Relaxed structures from a DFT study of these cases:
- an O vacancy with added H near the interface of Al2O3 on cation-terminated In0.5Ga0.5As(001)
- an O vacancy near the interface of Al2O3 on cation-terminated In0.5Ga0.5As(001)

They can include metastable forms and reference structures, such as a clean host or a free molecule. Learned potentials proposed many of the starting structures, and made any amorphous part.

A periodic cell (Al58As48Ga28H3In28O97, charge +3), relaxed in r2SCAN:
262
Lattice="11.849 0 0 0 11.7451 0 0.4268 0.5867 31.418" pbc="T T T"
In 6.542 5.628 0.043
In 0.497 0.072 0.133
Ga 9.079 3.108 0.095
O 7.932 10.613 0.144
Ga 2.68 3.303 0.248
In 11.44 6.6 0.317
In 6.16 0.049 0.471
Ga 2.936 9.156 0.894
Ga 9.006 9.275 0.88
As 4.388 4.746 1.508
As 7.652 1.812 1.669
As 10.251 4.695 1.656
As 1.702 1.683 1.844
As 7.546 7.48 1.754
As 1.558 7.47 1.856
As 10.566 10.781 1.922
As 4.442 10.638 2.018
In 0.058 3.234 3.126
In 5.93 3.281 3.079
Ga 9.036 0.388 3.241
Ga 3.117 6.087 3.199
Ga 8.895 6.081 3.246
In 6.019 8.977 3.299
Ga 3.032 0.366 3.408
In 0.105 9.12 3.35
As 1.695 4.654 4.641
As 7.649 10.565 4.635
As 4.475 1.826 4.731
As 10.321 1.868 4.722
As 7.526 4.649 4.691
As 4.343 7.611 4.733
As 10.3 7.587 4.686
As 1.704 10.575 4.803
In 6.053 0.276 6.137
In 0.107 6.153 6.12
Ga 8.971 9.105 6.135
In 11.905 0.344 6.159
Ga 3.049 3.25 6.16
Ga 8.934 3.265 6.179
In 5.986 6.161 6.161
Ga 3.045 9.11 6.227
As 1.676 1.797 7.631
As 7.603 1.776 7.643
As 4.387 4.718 7.645
As 10.324 4.727 7.625
As 1.659 7.639 7.643
As 7.581 7.661 7.612
As 4.423 10.599 7.642
As 10.316 10.594 7.612
Ga 3.041 0.331 9.075
Ga 8.974 0.319 9.081
In 6.002 3.257 9.086
In 11.918 3.257 9.091
Ga 3.03 6.187 9.084
Ga 8.963 6.213 9.058
In 5.988 9.11 9.097
In 11.907 9.133 9.073
As 1.643 10.624 10.545
As 7.598 10.595 10.535
As 4.402 1.8 10.558
As 10.333 1.785 10.583
As 1.652 4.758 10.559
As 7.59 4.766 10.553
As 4.38 7.641 10.582
As 10.316 7.663 10.556
In 6.029 0.336 11.982
Ga 3.033 3.296 11.965
Ga 8.973 3.312 11.982
In 11.919 6.222 12.032
Ga 2.978 9.129 11.964
Ga 8.947 9.137 11.975
In 11.923 0.322 12.069
In 6.002 6.208 12.06
As 7.635 1.827 13.444
As 4.389 10.574 13.384
As 1.687 1.874 13.465
As 4.375 4.726 13.504
As 10.324 4.764 13.518
As 7.614 7.721 13.529
As 1.586 7.76 13.54
As 10.263 10.567 13.507
Ga 3.064 0.322 14.768
Ga 8.988 0.382 14.914
In 5.963 3.177 14.908
Ga 2.978 6.246 14.867
In 6.016 9.251 14.911
In 11.916 3.287 14.97
Ga 8.965 6.248 14.968
In 11.728 9.098 15.081
As 1.554 10.796 16.232
As 7.683 4.622 16.307
As 4.433 7.693 16.337
As 4.464 1.579 16.362
As 1.614 4.873 16.395
As 7.336 10.975 16.446
As 10.45 1.687 16.458
As 10.211 7.589 16.784
Ga 3.086 3.23 17.433
Ga 2.797 9.113 17.399
In 5.842 5.886 17.511
Ga 8.773 9.451 17.525
Ga 9.051 3.168 17.773
In 0.51 0.673 18.052
O 4.679 4.055 18.147
O 1.492 7.995 18.191
In 0.338 6.235 18.294
In 6.045 0.792 18.444
O 1.77 2.327 18.605
O 7.99 1.929 18.727
H 9.848 4.07 18.778
O 2.711 10.08 19.099
O 8.607 10.195 19.301
Al 1.331 8.995 19.606
O 4.119 0.852 19.659
Al 4.76 4.74 19.741
O 3.376 5.734 19.745
O 6.09 5.963 19.724
O 0.748 4.728 19.827
O 5.584 10.333 19.824
O 11.499 9.415 19.93
O 11.607 11.877 19.963
Al 1.266 3.093 20.088
Al 3.909 10.873 20.143
Al 10.218 10.7 20.185
Al 8.28 1.66 20.437
H 7.935 7.845 20.389
O 11.69 7.013 20.465
Al 7.169 10.133 20.484
O 6.6 1.199 20.745
O 11.579 2.57 20.839
Al 4.335 2.044 20.931
O 5.387 3.537 20.897
O 2.251 8.258 20.936
Al 3.081 6.752 21.041
O 9.444 0.474 21.104
O 7.32 8.185 21.063
O 2.794 3.078 21.177
Al 0.384 5.606 21.284
Al 6.149 6.673 21.328
O 8.637 3.189 21.36
Al 11.034 8.379 21.403
O 9.599 9.595 21.516
Al 11.53 0.906 21.671
O 3.115 10.584 21.783
Al 6.916 3.682 21.915
Al 10.377 3.319 21.955
O 4.556 6.946 22.001
O 2.019 5.725 22.115
O 7.307 10.908 22.059
O 4.434 0.941 22.316
O 10.947 4.942 22.299
O 6.908 5.427 22.334
O 1.352 0.974 22.383
Al 6.194 0.604 22.48
O 9.929 7.385 22.498
Al 2.177 9.191 22.459
Al 2.789 4.147 22.625
O 0.38 8.993 22.605
Al 8.619 8.559 22.68
Al 9.104 11.27 22.812
O 10.975 11.376 22.916
Al 2.868 11.956 22.971
O 6.664 2.406 23.068
O 11.004 2.233 23.205
O 4.197 4.69 23.512
Al 10.252 6.049 23.592
O 1.457 3.726 23.698
O 2.922 8.104 23.655
O 8.875 1 23.834
Al 3.806 6.544 23.796
O 7.57 7.672 23.797
Al 1.068 1.99 23.863
O 8.826 9.849 23.886
Al 11.859 10.21 23.868
Al 7.196 5.973 24.064
O 1.876 10.379 24.066
O 8.894 5.151 24.222
O 6.293 12.026 24.31
O 2.782 1.312 24.389
Al 7.375 1.65 24.478
O 11.748 6.368 24.497
O 5.308 6.72 24.711
Al 1.125 5.114 24.826
Al 10.275 1.612 24.91
O 6.74 4.651 25.148
Al 2.461 8.993 25.125
O 12.056 1.331 25.227
Al 4.972 4.621 25.215
O 2.687 5.825 25.178
Al 8.191 8.868 25.216
O 11.097 9.534 25.29
O 6.392 9.463 25.396
O 9.474 7.495 25.546
Al 8.514 4.079 25.691
O 10.258 3.328 25.752
Al 11.44 7.769 25.772
Al 6.101 11.152 25.849
Al 3.694 1.432 25.92
O 7.879 2.42 25.913
O 4.581 3.01 25.928
Al 5.427 8.089 25.916
O 1.305 8.277 26.21
O 3.776 8.692 26.226
O 9.725 12.18 26.25
O 1.033 4.275 26.367
O 4.568 11.738 26.444
O 8.614 9.634 26.772
Al 10.293 10.471 26.755
Al 0.732 0.998 26.862
O 4.519 5.329 26.893
O 2.384 1.448 27.135
Al 11.392 3.621 27.128
Al 2.633 5.036 27.081
O 11.15 6.549 27.087
Al 9.381 6.605 27.085
O 6.603 7.388 27.066
O 12.095 11.131 27.111
O 8.684 5.008 27.215
O 6.943 11.999 27.191
Al 8.449 1.231 27.361
Al 2.63 8.049 27.63
Al 4.866 3.621 27.73
O 11.518 2.009 27.864
O 1.921 6.409 27.976
Al 7.638 8.777 28.108
O 3.126 3.754 28.231
Al 5.602 6.294 28.152
O 10.844 9.383 28.227
O 4.922 2.023 28.396
O 8.637 2.641 28.448
O 4.183 7.505 28.43
O 6.05 9.648 28.421
Al 5.453 12.045 28.378
O 6.235 4.588 28.477
Al 12.115 6.159 28.495
O 8.875 7.412 28.502
Al 7.971 4.202 28.725
O 11.73 4.449 28.709
O 1.995 9.471 28.699
Al 0.39 10.337 28.656
Al 3.091 1.897 28.779
O 9.276 12.029 28.812
O 3.74 11.847 29.127
Al 10.661 1.28 29.281
Al 10.008 8.429 29.502
Al 5.202 8.526 29.457
O 8.452 9.472 29.555
O 6.233 7.099 29.732
O 11.45 7.152 29.713
Al 3.048 10.434 29.787
Al 8.124 11.142 29.817
O 11.797 11.68 29.765
O 6.551 11.978 29.834
O 1.7 2.071 29.903
Al 0.631 3.486 30.051
O 8.323 4.728 30.421
O 10.877 2.617 30.553
O 4.2 9.344 30.607
H 4.115 3.199 30.68
O 1.504 4.62 31.046
O 10.485 8.808 31.201
O 2.166 10.753 31.262

A periodic cell (Al58As48Ga28H3In28O97, charge +3), relaxed in r2SCAN:
262
Lattice="11.849 0 0 0 11.7451 0 0.4268 0.5867 31.418" pbc="T T T"
In 6.551 5.623 0.037
In 0.503 0.07 0.121
Ga 9.09 3.103 0.091
O 7.93 10.604 0.138
Ga 2.687 3.302 0.245
In 11.45 6.597 0.314
In 6.166 0.05 0.461
Ga 2.944 9.158 0.89
Ga 9.01 9.272 0.869
As 4.392 4.751 1.505
As 7.656 1.813 1.664
As 10.255 4.696 1.653
As 7.55 7.48 1.748
As 1.704 1.682 1.84
As 1.563 7.474 1.855
As 10.567 10.784 1.912
As 4.446 10.645 2.013
In 0.062 3.236 3.119
In 5.933 3.285 3.069
Ga 9.038 0.39 3.232
Ga 3.121 6.092 3.194
Ga 8.897 6.084 3.239
In 6.022 8.981 3.288
In 0.106 9.126 3.34
Ga 3.034 0.37 3.401
As 1.695 4.661 4.636
As 7.648 10.572 4.628
As 4.474 1.835 4.723
As 10.32 1.874 4.716
As 7.525 4.655 4.685
As 4.344 7.621 4.728
As 10.299 7.596 4.678
As 1.702 10.582 4.797
In 6.052 0.287 6.124
In 11.904 0.353 6.15
In 0.105 6.163 6.108
Ga 8.97 9.114 6.125
Ga 3.049 3.259 6.151
Ga 8.932 3.274 6.17
In 5.987 6.17 6.152
Ga 3.043 9.12 6.218
As 1.673 1.809 7.623
As 7.597 1.788 7.635
As 4.384 4.73 7.638
As 10.319 4.742 7.615
As 1.653 7.651 7.634
As 7.579 7.673 7.605
As 4.417 10.617 7.632
As 10.311 10.605 7.605
Ga 3.034 0.345 9.067
Ga 8.967 0.332 9.07
In 5.997 3.27 9.077
In 11.914 3.272 9.077
Ga 3.024 6.2 9.071
Ga 8.962 6.227 9.051
In 5.986 9.13 9.079
In 11.901 9.144 9.064
As 1.641 4.777 10.549
As 7.585 4.781 10.545
As 1.632 10.64 10.537
As 7.59 10.611 10.527
As 4.393 1.817 10.553
As 10.325 1.804 10.569
As 4.371 7.666 10.56
As 10.311 7.679 10.555
Ga 2.966 9.142 11.948
In 6.021 0.354 11.972
Ga 3.02 3.316 11.953
Ga 8.973 3.33 11.972
In 5.997 6.242 12.031
In 11.914 6.239 12.032
Ga 8.938 9.156 11.969
In 11.907 0.34 12.053
As 7.629 1.846 13.432
As 4.374 10.588 13.366
As 1.664 1.897 13.453
As 4.354 4.779 13.472
As 10.317 4.781 13.518
As 7.606 7.737 13.522
As 1.582 7.782 13.541
As 10.253 10.588 13.503
Ga 3.027 0.324 14.735
In 5.967 3.254 14.844
Ga 8.975 0.4 14.91
Ga 2.966 6.267 14.876
In 5.984 9.25 14.892
In 11.907 3.308 14.977
Ga 8.965 6.275 14.967
In 11.716 9.115 15.076
As 1.535 10.824 16.235
As 4.409 1.682 16.257
As 7.672 4.648 16.301
As 1.601 4.899 16.409
As 4.435 7.704 16.37
As 7.322 10.956 16.427
As 10.427 1.71 16.465
As 10.218 7.599 16.772
Ga 2.752 9.114 17.381
Ga 3.081 3.281 17.465
Ga 8.771 9.439 17.529
In 5.86 5.898 17.565
Ga 9.042 3.207 17.779
In 0.488 0.709 18.056
In 6.066 0.991 18.209
O 4.687 4.036 18.209
O 1.451 8.017 18.183
In 0.329 6.233 18.327
O 1.794 2.324 18.61
O 7.943 1.979 18.734
H 9.838 4.099 18.788
O 2.728 10.055 19.105
H 5.428 9.353 19.269
O 8.612 10.211 19.257
O 4.239 0.785 19.607
Al 1.305 8.979 19.626
O 3.354 5.792 19.692
O 6.065 6.025 19.724
O 0.765 4.72 19.839
Al 4.742 4.797 19.785
O 11.47 9.418 19.938
O 5.578 10.067 19.906
O 11.611 11.88 19.958
Al 1.31 3.086 20.111
Al 10.205 10.722 20.172
Al 3.853 10.892 20.173
Al 8.215 1.672 20.457
O 11.706 7.018 20.469
Al 7.366 9.909 20.619
O 6.499 1.339 20.785
O 11.601 2.574 20.84
Al 4.537 2.012 20.882
O 5.403 3.62 20.933
O 2.253 8.258 20.94
Al 3.094 6.754 21.044
O 9.422 0.5 21.069
O 2.866 3.052 21.144
Al 0.401 5.605 21.296
Al 6.231 6.768 21.333
O 7.251 8.244 21.281
O 8.634 3.195 21.367
Al 10.974 8.375 21.394
O 9.503 9.619 21.478
Al 11.521 0.913 21.671
O 3.088 10.584 21.78
Al 10.38 3.323 21.948
Al 6.927 3.721 21.947
O 4.571 6.904 21.991
O 7.285 11.009 21.998
O 2.048 5.701 22.107
O 4.434 0.913 22.288
O 10.952 4.946 22.299
O 6.935 5.46 22.346
O 1.346 0.968 22.381
Al 6.193 0.636 22.513
O 9.912 7.392 22.506
Al 2.15 9.179 22.468
Al 2.83 4.106 22.605
O 0.349 8.988 22.581
Al 8.511 8.474 22.651
Al 9.078 11.25 22.796
O 10.954 11.361 22.883
Al 2.868 11.969 22.959
O 6.667 2.436 23.106
O 11 2.225 23.197
O 4.213 4.663 23.518
Al 10.252 6.056 23.598
O 2.918 8.083 23.642
O 1.476 3.711 23.674
O 8.871 0.983 23.835
Al 3.821 6.522 23.768
O 8.769 9.816 23.834
Al 1.069 1.987 23.859
O 7.601 7.622 23.924
Al 11.84 10.202 23.85
Al 7.204 5.94 24.085
O 1.862 10.353 24.053
O 8.912 5.127 24.233
O 6.29 12.037 24.324
O 2.791 1.303 24.385
Al 7.385 1.651 24.497
O 11.765 6.359 24.486
O 5.301 6.691 24.717
Al 1.141 5.1 24.807
Al 10.276 1.599 24.908
Al 2.463 8.97 25.117
O 12.059 1.313 25.216
Al 4.976 4.623 25.22
O 6.749 4.63 25.173
O 2.7 5.807 25.174
Al 8.212 8.849 25.21
O 11.091 9.536 25.279
O 6.394 9.462 25.401
O 9.53 7.489 25.562
Al 8.532 4.068 25.7
O 10.272 3.311 25.753
Al 11.447 7.757 25.77
Al 3.701 1.428 25.919
O 7.898 2.41 25.933
O 4.582 3.007 25.934
Al 5.439 8.075 25.9
Al 6.107 11.144 25.857
O 1.307 8.272 26.211
O 3.782 8.676 26.216
O 9.733 12.171 26.251
O 1.045 4.258 26.351
O 4.578 11.739 26.457
O 8.623 9.623 26.767
Al 10.302 10.46 26.75
Al 0.736 0.989 26.855
O 4.526 5.323 26.904
O 2.387 1.439 27.13
Al 11.408 3.615 27.123
Al 2.641 5.027 27.069
O 11.177 6.523 27.09
Al 9.411 6.589 27.09
O 6.605 7.384 27.07
O 12.102 11.122 27.107
O 8.705 4.995 27.224
O 6.952 11.993 27.196
Al 8.459 1.222 27.367
Al 2.641 8.042 27.626
Al 4.87 3.619 27.734
O 11.527 2.002 27.862
O 1.938 6.399 27.973
Al 7.645 8.764 28.1
O 3.127 3.746 28.231
Al 5.607 6.29 28.152
O 10.854 9.373 28.224
O 4.927 2.022 28.404
O 4.189 7.506 28.435
O 6.066 9.648 28.43
Al 5.455 12.043 28.373
O 8.656 2.629 28.465
O 6.246 4.582 28.481
Al 12.137 6.149 28.499
O 8.888 7.4 28.499
Al 7.982 4.192 28.727
O 11.751 4.438 28.707
O 2.001 9.465 28.698
Al 0.397 10.331 28.653
Al 3.096 1.891 28.773
O 9.281 12.016 28.812
O 3.743 11.843 29.127
Al 10.66 1.278 29.275
Al 10.017 8.421 29.497
Al 5.212 8.525 29.458
O 8.461 9.459 29.552
O 6.239 7.095 29.735
O 11.462 7.142 29.713
Al 3.054 10.428 29.783
Al 8.122 11.128 29.808
O 11.8 11.677 29.76
O 6.554 11.976 29.831
O 1.712 2.065 29.908
Al 0.642 3.48 30.049
O 8.332 4.724 30.423
O 10.887 2.612 30.555
O 4.208 9.344 30.609
H 4.129 3.204 30.684
O 1.509 4.616 31.049
O 10.493 8.801 31.199
O 2.17 10.749 31.26

A periodic cell (Al58As48Ga28H3In28O97, charge +3), relaxed in r2SCAN:
262
Lattice="11.849 0 0 0 11.7451 0 0.4268 0.5867 31.418" pbc="T T T"
In 6.56 5.583 0.011
In 0.491 0.067 0.073
Ga 9.098 3.071 0.065
O 7.912 10.594 0.11
Ga 2.673 3.271 0.219
In 11.461 6.573 0.288
In 6.154 0.044 0.418
Ga 8.999 9.26 0.822
Ga 2.943 9.154 0.878
As 4.396 4.722 1.503
As 10.266 4.673 1.642
As 7.662 1.784 1.659
As 7.562 7.449 1.73
As 1.709 1.646 1.828
As 1.575 7.452 1.845
As 10.563 10.762 1.891
As 4.46 10.629 2.01
In 0.072 3.207 3.108
In 5.946 3.263 3.067
Ga 9.044 0.359 3.234
Ga 3.138 6.068 3.192
Ga 8.915 6.061 3.232
In 6.041 8.951 3.272
In 0.11 9.102 3.32
Ga 3.041 0.342 3.402
As 1.704 4.634 4.63
As 7.651 10.543 4.632
As 4.475 1.819 4.722
As 10.328 1.853 4.715
As 7.54 4.636 4.684
As 4.358 7.604 4.727
As 10.305 7.581 4.674
As 1.705 10.551 4.794
In 6.062 0.265 6.14
In 0.122 6.136 6.118
In 11.916 0.328 6.167
Ga 3.06 3.235 6.18
Ga 8.949 3.253 6.193
In 6.009 6.154 6.173
Ga 3.055 9.09 6.242
Ga 8.982 9.088 6.155
As 1.678 1.786 7.639
As 7.604 1.77 7.641
As 4.394 4.719 7.644
As 10.329 4.734 7.625
As 1.655 7.626 7.643
As 7.59 7.659 7.63
As 4.421 10.603 7.639
As 10.316 10.59 7.618
Ga 3.046 0.319 9.124
Ga 8.975 0.31 9.12
In 6.024 3.262 9.117
In 11.927 3.256 9.12
Ga 3.042 6.179 9.119
Ga 8.982 6.207 9.115
In 6.006 9.13 9.132
In 11.903 9.114 9.107
As 4.411 1.813 10.566
As 10.325 1.794 10.585
As 1.643 4.77 10.572
As 7.602 4.769 10.579
As 4.392 7.652 10.57
As 10.311 7.675 10.604
As 1.635 10.604 10.556
As 7.591 10.62 10.578
Ga 3.048 3.311 12.003
Ga 2.982 9.1 12.008
In 11.9 0.301 12.095
In 6.051 0.391 12.073
Ga 8.985 3.304 12.056
In 11.939 6.233 12.113
In 6.054 6.265 12.104
Ga 8.921 9.137 12.072
As 1.682 1.859 13.428
As 4.388 10.574 13.361
As 7.623 1.893 13.542
As 4.39 4.792 13.475
As 10.25 10.587 13.543
As 10.333 4.762 13.554
As 1.641 7.738 13.599
As 7.592 7.754 13.627
Ga 3.045 0.298 14.759
Ga 8.948 0.368 15.023
In 11.972 3.273 14.994
In 5.975 3.36 14.995
Ga 3.094 6.262 15.001
In 5.901 9.271 15.039
Ga 8.983 6.219 15.072
In 11.74 9.083 15.111
As 4.487 1.605 16.247
As 1.544 10.793 16.237
As 10.438 1.733 16.446
As 1.793 4.723 16.413
As 7.545 4.819 16.502
As 7.376 10.902 16.506
As 4.474 7.663 16.557
As 10.272 7.599 16.734
Ga 2.704 9.07 17.465
Ga 3.071 2.968 17.611
Ga 9.073 3.303 17.73
Ga 8.373 9.056 17.772
In 6.753 6.938 17.93
In 0.407 0.584 18.068
In 0.336 6.099 18.089
O 1.428 7.89 18.186
In 6.104 0.958 18.32
O 1.651 2.214 18.632
O 8.058 2.029 18.671
H 9.968 4.192 18.669
O 4.44 3.267 18.867
O 2.549 9.995 19.136
H 5.381 9.314 19.226
O 8.482 10.204 19.346
O 4.183 0.679 19.537
O 3.536 5.842 19.58
Al 4.888 4.79 19.677
Al 1.138 8.71 19.707
O 0.736 4.767 19.767
O 6.219 6.007 19.771
O 11.332 9.392 19.867
O 5.463 9.995 19.913
O 11.522 11.855 19.957
Al 1.221 3.103 20.082
Al 10.103 10.705 20.143
Al 3.74 10.83 20.128
Al 8.262 1.738 20.399
Al 4.412 2.212 20.547
O 11.89 7.179 20.527
O 6.525 1.372 20.583
Al 7.209 9.942 20.639
O 11.522 2.592 20.8
O 5.413 3.741 21.035
Al 3.186 6.749 20.966
O 2.357 8.272 20.965
O 9.405 0.543 21.096
O 2.752 3.088 21.098
Al 0.463 5.672 21.24
O 8.642 3.264 21.326
O 7.226 8.285 21.333
Al 6.261 6.774 21.386
Al 10.942 8.446 21.419
Al 11.442 0.918 21.642
O 9.514 9.693 21.564
O 3.105 10.654 21.814
Al 10.371 3.382 21.922
Al 6.941 3.785 21.936
O 2.113 5.703 22.022
O 4.604 6.906 22.001
O 7.204 11.083 21.976
O 4.409 1.157 22.093
O 10.983 5.01 22.224
O 1.296 1.018 22.322
Al 6.127 0.768 22.371
O 7.001 5.503 22.39
O 9.889 7.423 22.491
O 0.358 9.07 22.529
Al 2.177 9.219 22.486
Al 2.848 4.109 22.561
Al 8.491 8.521 22.671
Al 2.921 0.435 22.773
Al 9.053 11.27 22.784
O 10.934 11.424 22.948
O 6.723 2.44 23.023
O 10.971 2.291 23.191
O 4.195 4.68 23.529
Al 10.271 6.068 23.547
O 1.472 3.747 23.641
Al 3.825 6.532 23.742
O 2.919 8.084 23.658
O 8.848 0.985 23.845
Al 1.028 2.023 23.806
O 8.699 9.865 23.858
Al 11.849 10.232 23.854
O 7.598 7.647 23.955
Al 7.244 5.96 24.11
O 1.81 10.302 24.116
O 8.951 5.144 24.242
O 2.794 1.344 24.303
O 6.178 12.102 24.257
Al 7.349 1.651 24.451
O 11.761 6.377 24.469
O 5.288 6.69 24.732
Al 1.138 5.111 24.79
Al 10.267 1.587 24.868
Al 2.43 8.954 25.131
O 12.057 1.334 25.185
Al 4.98 4.649 25.204
O 6.761 4.638 25.167
O 2.69 5.813 25.195
Al 8.189 8.874 25.227
O 11.066 9.531 25.265
O 6.362 9.483 25.414
O 9.509 7.514 25.589
Al 8.533 4.051 25.682
Al 3.687 1.442 25.85
O 10.249 3.287 25.755
Al 11.425 7.761 25.768
Al 6.062 11.181 25.78
O 7.86 2.402 25.909
O 4.579 3.02 25.917
Al 5.417 8.084 25.897
O 1.282 8.253 26.243
O 3.758 8.667 26.239
O 9.737 12.168 26.237
O 1.026 4.26 26.333
O 4.556 11.765 26.449
Al 10.29 10.455 26.729
Al 0.727 0.984 26.813
O 8.607 9.631 26.79
O 4.527 5.322 26.908
Al 2.633 5.028 27.036
O 2.379 1.443 27.08
Al 11.398 3.603 27.099
O 11.161 6.499 27.075
Al 9.397 6.574 27.082
O 6.586 7.394 27.079
O 12.092 11.122 27.093
O 8.695 4.977 27.216
O 6.929 11.985 27.151
Al 8.442 1.208 27.318
Al 2.627 8.026 27.628
Al 4.86 3.615 27.71
O 11.538 1.995 27.852
O 1.937 6.379 27.984
Al 5.594 6.281 28.146
Al 7.641 8.748 28.103
O 3.11 3.738 28.208
O 10.852 9.359 28.214
Al 5.435 12.048 28.32
O 4.918 2.026 28.403
O 8.678 2.602 28.452
O 6.244 4.568 28.48
Al 12.129 6.13 28.471
O 8.881 7.376 28.504
O 4.177 7.497 28.456
O 6.084 9.639 28.478
Al 0.389 10.326 28.63
Al 3.085 1.882 28.722
Al 7.979 4.164 28.701
O 11.737 4.422 28.695
O 1.986 9.455 28.709
O 9.257 11.985 28.779
O 3.727 11.835 29.099
Al 10.621 1.271 29.229
Al 10.021 8.401 29.48
Al 5.208 8.509 29.468
O 8.47 9.431 29.57
O 6.225 7.07 29.747
O 11.459 7.115 29.701
O 11.774 11.672 29.744
Al 3.049 10.423 29.769
Al 8.093 11.102 29.768
O 6.539 11.981 29.799
O 1.725 2.056 29.897
Al 0.638 3.46 30.014
O 8.33 4.685 30.415
O 10.883 2.587 30.542
O 4.202 9.342 30.614
H 4.152 3.217 30.679
O 1.486 4.58 31.059
O 10.505 8.777 31.192
O 2.175 10.753 31.259
